First-principles data

crystal & symmetry & functional & result \\
\hline
La$_{2}$C$_{3}$N$_{6}$ & C2/m & r²SCAN & electron mass (at 3° from the normal to the ab plane) 0.44 m_e; electron mass (along b) 1.8 m_e; electron mass (at 3° from a) 2.9 m_e \\
FeGeF$_{6}$ & P$\bar{1}$ & r²SCAN+U & electron mass (at 13° from the normal to the ab plane) 0.56 m_e; electron mass (at 6° from [1−10]) 0.62 m_e; electron mass (at 13° from [110]) 0.67 m_e \\